{"compound": "Ru6Ta3Mo3Ni4", "space_group": "Fmm2", "method": "MACE-MPA-0 (machine-learned potential)", "atomic volume [Å3/atom]": 14}